{"compound": "SiO2 (α-cristobalite) (101) with 4.9 surface Si–H per nm²", "system": "one impact of a neutral 25 eV Ar atom, incident along the normal, on a line that passes 0.66 Å from H 0.8 Å above the top and 1.16 Å from Si 0.5 Å below the top, slab at 0 K", "method": "r2SCAN molecular dynamics", "remark": "not checked against measurements; an atom too slow to escape was removed all the same; one trajectory, not a mean", "count of broken slab bonds among the remaining atoms after relaxation": 0.00}